formula; space group; case; theory; volume [Å³ per atom]
monoclinic ZrHfCN; Cm, No. 8; +2% (010) biaxial strain; PBE; 13
tetragonal ordered MgS0.5Te0.5; P4/mmm, No. 123; -; PET-OMAD-S (machine-learned potential); 22